a-InGaZnO₄ (low density, 4.75 g/cc), O atom (bonded to 1 In, 1 Ga and 1 Zn; 3.49 Å from the defect) at interstitial H (charge +1; as a hydroxyl; nearest metals Ga at 2.4 Å, Ga at 2.6 Å, Zn at 2.7 Å, Zn at 2.9 Å and In at 3.2 Å) by HSE06 on r²SCAN geometries (remark: such values missed their lab check; a learned potential made the glass) => quadrupole coupling C_Q of ¹⁷O 4.35 MHz